Task: estimate the r2SCAN result for Al₂STe₂ (No. 44).
Answer: mean atomic volume 29.6 Å^3/atom

Task: estimate the PBEsol result for Y₂O (No. 164) (on the lattice of Sc2O).
Answer: second-order elastic constant C13 145.4 GPa, second-order elastic constant C33 251.8 GPa, second-order elastic constant C44 11.84 GPa and ν_VRH 0.410

Q: What does MS-B86bl give for beta-RbCrCl₃?
A: The maximum local spin moment is 3.755 μB.

Task: estimate the optPBE-vdW result for ZrPd2Si3 (I4/mmm).
Answer: mean atomic volume 16.6 Å^3/atom

Task: estimate the MS-B86bl result for NaCaIrH₆ (No. 129) (+0.8% biaxial strain in the (001) plane).
Answer: mean atomic volume 11.2 Å^3/atom

Q: What does HSE06 give for Sc₃Zn₄Si₂ (No. 189)?
A: The mean atomic volume is 16.7 Å^3/atom.

Q: What does OFR2 give for Nb₂Mn₃Co (No. 166)?
A: The density of states within about 0.2 eV of the Fermi energy is 1.063 states/eV per atom.

Q: What does MACE-MPA-0+D3(BJ) (machine-learned potential) give for ZrMnIrGe (No. 216)?
A: The frequency of the lowest Γ-point optical mode (negative values denote imaginary frequencies) is 135.4 cm^-1.

Task: estimate the PET-MAD-S 1.6 (machine-learned potential) result for Sc3GaAlSb5 (Imm2).
Answer: bulk modulus K 49 GPa

Task: estimate the r2SCAN result for In₂Si₂S₅O (No. 8).
Answer: direction-averaged hole mass mh (harmonic mean) 0.736 mₑ

Q: What does rSCAN give for MnPd (P4/mmm) (+0.75% uniaxial strain along [001])?
A: The density of states within about 0.4 eV of the Fermi energy is 0.370 states/eV per atom and the maximum local spin moment is 4.019 μB.
Experimentally, unstrained MnPd (CuAuI type, P4/mmm) has an ordered moment of 4.4 μB (for Mn, 298 K, neutron diffraction).

Task: estimate the HSE06 result for HgPbTe2 (P-4m2).
Answer: effective mass of electrons 0.19 mₑ

Task: estimate the LDA result for wurtzite InN (+2.25% biaxial strain in the (0001) plane, other dimensions held).
Answer: strain energy Es 15.62 meV atom⁻¹ and half-trace of the in-plane stress tensor (compression negative) 6.907 GPa

Task: estimate the SevenNet-0 (machine-learned potential) result for Pt₂FePd (No. 44) (remark: without LO-TO splitting).
Answer: highest-frequency Γ mode without LO–TO splitting 209 cm^-1

Task: estimate the r2SCAN result for MgCu₂HfSe₄ (No. 82).
Answer: E_form -0.91 eV per atom

Task: estimate the PBEsol+DMFT result for CoPd2Pt4 (R3m).
Answer: largest local d moment surviving at long times in the paramagnet 1.563 μB, maximum equal-time d-shell moment 1.924 μB and mass enhancement factor 2.078

Task: estimate the SOGGA result for Ti₂CoPd₃Ge₃ (No. 38) (remark: doubtful: it includes the strain energy of another functional's geometry).
Answer: E_form -0.54 eV per atom

Task: estimate the MS-PBEl result for Co₂Cu (No. 140).
Answer: net spin moment 1.21 μB per atom

Q: What does r2SCAN give for Ir3Co4 (R3m) (-1% uniaxial strain along [1-100])?
A: The net spin moment is 1.17 μB per atom.

Q: What does HSE06 give for Au₅Zn₄Ge (No. 123)?
A: The density of states within about 0.2 eV of the Fermi energy is 0.191 states/eV per atom.

Task: estimate the DD-r2SCANH result for C₆H₆N₂O₅ (No. 14) (at 4 GPa).
Answer: calculated min. direct gap 5.771 eV

Q: What does HSE06 give for NaMoTl₂F₆ (No. 225)?
A: The calculated Eg is 2.80 eV.

Q: What does r2SCAN give for Ag₄AlSnSb₂ (No. 115)?
A: The mean atomic volume is 21.8 Å^3/atom.

Task: estimate the PBEsol result for LaGaBi₂ (No. 191).
Answer: E_form -0.61 eV per atom